Q: What does PBE+D3(BJ) give for GaAl$_3$B$_4$N$_8$ [Pmm2] (remark: doubtful)?
A: The hole effective mass (harmonic mean over directions) is 0.834 m_e.

Task: estimate the DFT-PBEsol result for HfGe2SiO8 [Pmmm].
Answer: hole effective mass (harmonic mean over directions) 1.747 m_e